DFT results

crystal, space group, case, experiment, functional, remark, γ_surf [J/m2]
D019 Ir₃W, -, "(10-10)-oriented surface, 19.0 Å slab", -, BLYP, doubtful: it includes the strain energy of another functional's geometry, 2.15
VFe4Pt5, P4/mmm, "(110) surface, 7.6 Å film", -, r²SCAN, -, 2.43
Al, P4132, "(001) surface, 6.9 Å film", "Al (fcc, Fm-3m): mean surface energy 1.14 J/m²", mBEEF, doubtful: it includes the strain energy of another functional's geometry, 0.92
Ag-Al compound Ag₅Al₂, "R-3m, No. 166", "(10-11)-oriented surface, 7.5 Å slab", -, vdW-DF-C09, doubtful: it includes the strain energy of another functional's geometry, 1.37
Co-Ni compound Co₃Ni, "Pmmn, No. 59", "(001)-oriented surface, 12.8 Å slab", -, SevenNet-0 (machine-learned potential), -, 1.91
Cu8Al, I4/mmm, "(110) surface, 10.8 Å film", -, GGA-PBEsol, -, 1.85
Co-Au-Sn compound Co₃AuSn₂, "P-3m1, No. 164", "(10-10)-oriented surface, 11.2 Å slab", -, GGA-PBEsol, -, 1.47
U-Co-In compound U₂Co₂In, "P4/mbm, No. 127", "(100)-oriented surface, 3.7 Å slab", -, GGA-PBEsol, -, 1.90
La₅NS₄, "I4/mmm, No. 139", "(110)-oriented surface, 5.7 Å slab", -, GGA-PBEsol, -, 0.62
Nb-Co-Cu compound Nb₂Co₃Cu, "Ama2, No. 40", "(010)-oriented surface, 4.1 Å slab", -, r²SCAN, -, 2.48
Ca-Pd-Au compound CaPd₂Au₄, "I4/mmm, No. 139", "(101)-oriented surface, 12.7 Å slab", -, HSE12s, doubtful: it includes the strain energy of another functional's geometry, 1.01
CaNiGe, P4/nmm, "(100) surface, 8.3 Å film", -, HISS, doubtful: it includes the strain energy of another functional's geometry, 0.90
Ag-Cu compound AgCu₅, "Cmmm, No. 65", "(010)-oriented surface, 5.5 Å slab", -, EAM (force field), -, 1.48
Cs2Li3Br5, C2/m, "(010) surface, 6.5 Å film", -, PBEsol+D3(BJ), doubtful: it includes the strain energy of another functional's geometry, 0.31
ordered Mg₀.₅Cd₀.₅Te, "R3m, No. 160", "(11-20)-oriented surface, 4.6 Å slab", -, HSE06, -, 0.24
Pd-Au-In compound PdAuIn₂, "P4/mmm, No. 123", "(110)-oriented surface, 4.7 Å slab", -, r²SCAN+SOC, doubtful: it includes the strain energy of another functional's geometry, 0.58